Compound & Space group & System & Functional & Result \\
\hline
ordered MgSiAs$_{1.5}$P$_{0.5}$ & #5 & Nb incorporated on the Si sublattice & r2SCAN with HSE06 band edges & zero phonon line (electron capture at charge +1) 1.06 eV; relaxation energy (electron capture at charge +1) 0.13 eV; mean phonon energy (electron capture at charge +1) 33 meV; lower bound on the Huang Rhys factor (electron capture at charge +1) 4.0; classical barrier to nonradiative capture (electron capture at charge +1) 1.61 eV; emission peak if radiative (electron capture at charge +1) 0.92 eV \\
CaInAlS4 & Cmcm & (110) surface, ending in InAl over S, from the bulk band edges & r2SCAN & ionization energy 6.4 eV \\